Simulation summary

We ran r2SCAN on an H atom (neighbours Ga at 1.60 Å (which has 3 O), Zn at 1.77 Å (3 O); nearest O at 2.76 and 2.77 Å) at an O vacancy holding one H (charge -1; as H on metal; the missing O was bonded to 1 Ga and 3 Zn; nearest metals Ga at 1.7 Å, Zn at 1.8 Å, Zn at 2.1 Å, Ga at 3.7 Å and In at 3.7 Å) in low-density amorphous InGaZnO4 (4.75 g/cm³) (remark: such values missed their lab check, which had only other elements; a learned potential made the glass; it may ionize in a larger cell; metals trap two of the electrons, and in HSE06 such forms are almost never as stable as charge +1) and found that its ²H quadrupole coupling constant C_Q is 0.075 MHz and its electric-field-gradient (EFG) asymmetry η is 0.30.
When an extra Cu atom in amorphous MgSiO3 (charge +1, Fermi level at mid-gap, mean over cells' lowest sites) is calculated with r2SCAN+rVV10 on r2SCAN geometries (remark: not checked against measurements; a learned potential made the glass; the glass settled further in some cells), the insertion energy relative to bulk Cu is 0.72 eV and the solution energy relative to a free Cu atom is -3.42 eV.
We ran HSE06 on r2SCAN geometries on an O atom (bonded to 3 Ga; 3.58 Å from the defect) at interstitial H (charge +1; as a hydroxyl; nearest metals Ga at 2.4 Å, Ga at 2.4 Å, Ga at 2.9 Å, Ga at 3.1 Å and Ga at 3.7 Å) in Ga-Zn-O in the amorphous phase (Ga:Zn at. ratio 1:1) (remark: such values missed their lab check; a learned potential made the glass) and found that its ¹⁷O NMR quadrupolar coupling parameter C_Q is 5.70 MHz.
When the reaction Al-O + HF → Al-F + H-O of one molecule with one Al-O bond in a-Al2SiO5 (at one 1.7 Å bond picked for a low transition state and for a low product, with the attacked Al bonded to 4 O, and the leaving O to 2 Al at an angle of 126° to the bond, in the product) is calculated with r2SCAN+rVV10 (remark: a learned potential made the glass; other bonds change too; the molecule falls apart with no barrier; the attacked bond doesn't fully break), the Al(attacked)–O(leaving) distance is 1.86 Å, the internuclear distance r between the attacked aluminum and the fluorine of the attacking molecule is 1.89 Å, the distance between the attacking molecule's fluorine and the transferring hydrogen is 2.13 Å and the d(O_leaving–H_transferred) is 0.98 Å.
When HiPr-amd adsorbed on Co(0001) (HiPr-amd: N,N'-diisopropylacetamidine) is calculated with detailed balance with unit sticking on rev-vdW-DF2 (remark: this method missed its lab check on binding energies), the log10 of the desorption rate constant in s⁻¹ at 200 °C is 5.0, the log10 of the desorption rate constant in s⁻¹ at 300 °C is 7.7 and the log10 of the desorption rate constant in s⁻¹ at 400 °C is 9.6.
We ran rev-vdW-DF2//r2SCAN+rVV10 on the reaction [C5H6O2]H* + Ti(NMe2)4 → [C5H6O2]Ti(NMe2)3* + HNMe2 (Ti(NMe2)4 = tetrakis(dimethylamido)titanium) at a full inhibitor layer of acetylacetone (enol) (bound by Hacac → C5H7O2* + ½ H2; 2.5 per nm²), less one molecule per cell, on bare (0001) face of ruthenium (1.57 nm² cell) (remark: not checked against measurements) and found that its ΔE‡ relative to the separated reactants is -0.80 eV, its ΔEr for forming the adsorbed products from the non-interacting reactants is -1.10 eV and its reaction energy from the separated reactants to the separated products is -1.01 eV.
When gas-phase fragmentation of the SnFI⁻ anion to SnI⁻ and atomic fluorine is calculated with ωB97M-V//ωB97X-D3(BJ) (remark: not checked against measurements), the energy change on dissociation at 0 K is 5.03 eV.
We ran ωB97M-V//r2SCAN+rVV10 on the reaction H* + H* → H2(g) (recombinative desorption) at neighbouring atoms of two dimers in one row (Si-H and Si-H) on H-terminated Si(001)-(2×1) with one As atom in the nearest equivalent surface site not bonded to the reaction site (no H on As, 2.36 nm² cell) (remark: r2SCAN+rVV10 missed its lab check on barriers) and found that its activation barrier is 2.85 eV, its energy barrier of the reverse surface reaction, from adsorbed products is 0.20 eV and its energetic span δE, max(Ej − Ei) with state j after state i, desorption included is 2.85 eV.
When a vacuum-separated HfO2 (011) slab containing 8 cation planes and constructed from the antipolar orthorhombic structure (space group Pbca) (indexed on a 10.0 × 5.2 × 5.0 Å cell, with 3 H2O taken up on each face per 72 Å² cell) is calculated with r2SCAN+rVV10 (remark: not checked against measurements), the cation interlayer distance d_1,2, counted from the surface and averaged over the two sides of the slab is 1.736 Å, the cation interlayer distance d_2,3, counted from the surface and averaged over the two sides of the slab is 1.853 Å, the cation interlayer distance d_3,4, counted from the surface and averaged over the two sides of the slab is 1.798 Å and the cation interlayer distance d_4,5, counted from the surface and averaged over the two sides of the slab is 1.825 Å.
We ran LC-ωPBE-D3(BJ)/SMD//B3LYP-D4 on the aqueous cleavage of the Si-Ge bond of Si(GeH3)2F-GeH3 (a cluster model of SiGe) by HF2⁻ (3 further explicit waters, etchant at 1 mol/L, associative path) (remark: this method missed its lab check; rough, as its top isn't a saddle; ωB97M-V's barriers for Ge and SiGe are far above those from measured etch rates) and found that its activation free energy at 25 °C (largest rise from the reactants or any earlier minimum) is 87.1 kJ mol⁻¹ and its log₁₀(k_TST/s⁻¹) per bond (25 °C, [etchant] = 1 M) is -2.5.
When SiMe4 adsorbed on Si(100)-(2×1), with one OH and one H on each dimer, and every OH on the same side of the row (coverage 0.85 per nm², intact) is calculated with RPBE-D3//r2SCAN+rVV10 (remark: not checked against measurements), the adsorption energy (negative if bound) is -0.40 eV.
When the isolated neutral H–Pt diatomic system (lowest electronic state found, relative to the separate atoms) is calculated with scalar-relativistic Hartree-Fock (remark: not checked against measurements), the interaction energy at a separation of 0.3 Å is 518.7 eV, the interaction energy at a separation of 0.35 Å is 357.4 eV and the interaction energy at a separation of 0.4 Å is 253.1 eV.